Calculations on K2S2O5 [#11] with r2SCAN yield a potassium phonon band centre of 121 cm^-1, a sulfur phonon band centre of 526 cm^-1 and an oxygen phonon band centre of 433 cm^-1.
Calculations on electron carriers in indium orthotantalate [#12] with HSE06 + spin-orbit coupling yield a Seebeck coefficient (1e+18 cm⁻³ doping, 300 K) of -446 μV/K, a Seebeck coefficient (1e+19 cm⁻³ doping, 300 K) of -253 μV/K, a Seebeck coefficient (1e+20 cm⁻³ doping, 300 K) of -93 μV/K and a Seebeck coefficient (1e+21 cm⁻³ doping, 300 K) of -26 μV/K.
With r2SCAN, we obtain for carborundum [#186] (remark: signs depend on the cell's orientation) a d33 (SHG) of 10.0 pm/V and a d31 (SHG) of -5.76 pm/V.
With r2SCAN + spin-orbit coupling, we obtain for hole carriers in cubic double perovskite Ba2ScTaO6 a Seebeck coefficient (1e+18 cm⁻³ doping, 600 K) of 820 μV/K, a Seebeck coefficient (1e+19 cm⁻³ doping, 600 K) of 622 μV/K, a Seebeck coefficient (1e+20 cm⁻³ doping, 600 K) of 424 μV/K and a Seebeck coefficient (1e+21 cm⁻³ doping, 600 K) of 228 μV/K.
With r2SCAN+U, we obtain for dilithium manganese silicate [#31] (at 600 K) a lattice thermal conductivity of 4.7 W m-1 K-1, a kL (no isotope scattering) of 4.7 W m-1 K-1, a κL at 100 nm grain size of 3.6 W m-1 K-1, a lattice thermal diffusivity of 1.3 mm²/s, a volumetric specific heat at constant volume of 3.53 MJ/(m³ K) and an anharmonic phonon line width in % of frequency (heat-capacity-weighted average) of 3.3.
Calculations on SrZn2O3 [#71] (at 300 K) with r2SCAN yield a phonon frequency at which cumulative κ_lat reaches 50% of the total of 69 cm^-1 and a phonon frequency at which cumulative κ_lat reaches 90% of the total of 251 cm^-1.
With r2SCAN, we obtain for Zr3ZnN [#63] a resistivity temperature coefficient α at 300 K of 0.37 % per K, a specific electrical resistance at 77 K of 8.3 μΩ·cm, an electrical resistivity ρ at 300 K of a 8 nm wire oriented along the most favourable of the three axes of 36 μΩ·cm, a current-weighted carrier mean free path ℓ (300 K) of 3.4 nm, a Drude scattering time τ at 300 K of 7.9 fs and an electronic thermal conductivity from the Wiedemann–Franz law at 300 K of 13 W m-1 K-1.
Calculations on hole carriers in YAgW2O8 [#12] with r2SCAN + spin-orbit coupling yield a Seebeck coefficient (1e+18 cm⁻³ doping, 300 K) of 695 μV/K, a Seebeck coefficient (1e+19 cm⁻³ doping, 300 K) of 497 μV/K, a Seebeck coefficient (1e+20 cm⁻³ doping, 300 K) of 299 μV/K and a Seebeck coefficient (1e+21 cm⁻³ doping, 300 K) of 103 μV/K.
Calculations on Tl2Mn3Cl8 [#12] with r2SCAN+U+rVV10 yield a one-dimensional rms displacement of Tl atoms at 0 K of 0.048 Å, a one-dimensional rms displacement of Mn atoms at 0 K of 0.054 Å and a one-dimensional rms displacement of Cl atoms at 0 K of 0.063 Å.
With r2SCAN, we obtain for Ba3Al10TiO20 [#12] (at 300 K) a cubic anharmonic force as a percentage of the harmonic force at classical thermal displacements of 14, a four-phonon scattering as a percentage of all scattering of heat-carrying phonons of 7 and a percentage of lattice thermal conductivity from wave-like tunnelling of 15.
With r2SCAN, we obtain for Cu9SbAs2S12 [#121] a square root of the c-axis mean-square displacement (MSD) of S at 298 K of 0.097 Å and a root-mean-square displacement of sulfur perpendicular to the c axis at 298 K of 0.096 Å.
With r2SCAN, we obtain for YNi3 [#166] a phonon free energy at 50 K of 32 meV per atom, a phonon free energy at 100 K of 29 meV per atom, a phonon free energy at 200 K of 12 meV per atom, a phonon free energy at 298 K of -16 meV per atom, a phonon free energy at 600 K of -145 meV per atom and a phonon free energy at 1000 K of -375 meV per atom.
Calculations on MnSc2TiO6 [#146] with r2SCAN+U yield a Psp of 108 μC/cm2, an upper-bound estimate of the polarization reversal barrier Eb of 175 meV per atom, a polar well depth ΔE per atom (upper bound) of 78.6 meV per atom, an ideal polarisation reversal field (upper limit) of 89.3 MV/cm and an excess energy of the non-polar reference phase over the polar crystal of 78.6 meV per atom.
Calculations on holes in Rb3VO(CO3)(O2)2 [Cm] with r2SCAN + spin-orbit coupling (remark: The holes are so heavy that they may hop rather than move in bands, which the calculation assumes) yield a maximum S²σ/τ at 300 K of 2.4 ×10¹⁰ W/(m K² s), a maximum S²σ/τ at 600 K of 1.5 ×10¹⁰ W/(m K² s) and a maximum S²σ/τ at 900 K of 1.1 ×10¹⁰ W/(m K² s).
Calculations on Heusler Rh2MnAl with r2SCAN (remark: without LO-TO splitting) yield a highest-frequency Γ mode without LO–TO splitting of 303 cm^-1.
With r2SCAN, we obtain for O3-NaRhO2 [R-3m] a static k value of 9.4.
With r2SCAN, we obtain for Nd2O2(O2) [#12] (remark: without LO-TO splitting) a highest-frequency Γ mode without LO–TO splitting of 864 cm^-1.
Calculations on SrAs2O6 [#193] (at 300 K) with r2SCAN yield a cubic anharmonic force as a percentage of the harmonic force at classical thermal displacements of 11, a four-phonon scattering as a percentage of all scattering of heat-carrying phonons of 3 and a percentage of lattice thermal conductivity from wave-like tunnelling of 2.
Calculations on Sm3FeAlS7 [#173] with r2SCAN and PBEsol+U yield a wavenumber of the highest-lying longitudinal polar phonon of 493 cm^-1.
With r2SCAN+rVV10, we obtain for Tl2MnGeTe4 [#121] a square root of the c-axis mean-square displacement (MSD) of Te at 298 K of 0.135 Å and a root-mean-square displacement of tellurium perpendicular to the c axis at 298 K of 0.135 Å.
With r2SCAN, we obtain for calcium difluoride [#225] a phonon free energy at 50 K of 48 meV per atom, a phonon free energy at 100 K of 47 meV per atom, a phonon free energy at 200 K of 37 meV per atom, a phonon free energy at 298 K of 18 meV per atom, a phonon free energy at 600 K of -81 meV per atom and a phonon free energy at 1000 K of -270 meV per atom.
Calculations on ZnGa2Te2Se2 [#1] with r2SCAN+rVV10 and r2SCAN yield a most intense Raman peak of 125 cm^-1, a percentage of the total Raman spectral area in the strongest line of 47, a Raman efficiency dS/dΩ of the most intense line of 5900 ×10⁻⁹ per cm per sr, a Raman efficiency (total) of 13000 ×10⁻⁹ per cm per sr and a mean optical dielectric constant of 8.04.
Calculations on Cu2WO5 [C2/m] with r2SCAN and HSE06 yield a static k value of 8.1.
With r2SCAN+rVV10, we obtain for K2CoSe2 [#72] a mean atomic volume of 28.2 Å3/atom.
With HSE06 + spin-orbit coupling, we obtain for electron carriers in SrNb2V2O11 [#8] a Seebeck coefficient (1e+18 cm⁻³ doping, 300 K) of -538 μV/K, a Seebeck coefficient (1e+19 cm⁻³ doping, 300 K) of -343 μV/K, a Seebeck coefficient (1e+20 cm⁻³ doping, 300 K) of -170 μV/K and a Seebeck coefficient (1e+21 cm⁻³ doping, 300 K) of -82 μV/K.
Calculations on SrDy2O4 [Pnma] with r2SCAN yield a one-dimensional rms displacement of Sr atoms at 0 K of 0.040 Å, a one-dimensional rms displacement of Dy atoms at 0 K of 0.030 Å and a one-dimensional rms displacement of O atoms at 0 K of 0.057 Å.
Calculations on Ba4CoRe2O12 [R-3m] with HSE06 yield an ε_inf of 4.57, a real part of the refractive index of 2.14, a n_max − n_min of 0.045, a sub-bandgap reflectance of 0.131 and an electronic dipole polarizability of 34.0 Å³ per formula unit.
Calculations on Y2(CO3)2(C2O4)·2H2O [#63] with r2SCAN+rVV10 yield a highest linear electro-optical (Pockels) coefficient of 0.00 pm/V, a maximum electro-optic figure of merit n³r of 0.00 pm/V and a largest n³r divided by the dielectric constant along the field of 0.00 pm/V.
Calculations on BaP3 [C2/m] with r2SCAN (remark: without LO-TO splitting) yield a highest-frequency Γ mode without LO–TO splitting of 436 cm^-1.
Calculations on electron carriers in Ti3O5(SeO3) [#1] with r2SCAN + spin-orbit coupling yield a maximum S²σ/τ at 300 K of 7.0 ×10¹⁰ W/(m K² s), a maximum S²σ/τ at 600 K of 14 ×10¹⁰ W/(m K² s) and a maximum S²σ/τ at 900 K of 16 ×10¹⁰ W/(m K² s).
Calculations on electrons in cubic YOF [F-43m] with r2SCAN + spin-orbit coupling yield a Seebeck coefficient (1e+18 cm⁻³ doping, 300 K) of -683 μV/K, a Seebeck coefficient (1e+19 cm⁻³ doping, 300 K) of -485 μV/K, a Seebeck coefficient (1e+20 cm⁻³ doping, 300 K) of -289 μV/K and a Seebeck coefficient (1e+21 cm⁻³ doping, 300 K) of -118 μV/K.
With r2SCAN, we obtain for InB5O8(OH)2 [#5] a B rms displacement from equilibrium along a, ⟨u_a²⟩^(1/2), at 298 K of 0.063 Å, an RMS atomic displacement (B, b axis, 298 K) of 0.059 Å, a square root of the c-axis mean-square displacement (MSD) of B at 298 K of 0.062 Å, an O rms displacement from equilibrium along a, ⟨u_a²⟩^(1/2), at 298 K of 0.072 Å, an RMS atomic displacement (O, b axis, 298 K) of 0.063 Å and a square root of the c-axis mean-square displacement (MSD) of O at 298 K of 0.067 Å.